First-principles data

compound	symmetry	system	theory	remark	hole mass (harmonic mean over directions) [m_e]
platinum zinc oxide (PtZnO2)	P4/nmm	-2.25% biaxial strain parallel to (001), zero out-of-plane strain	SCAN	doubtful	0.426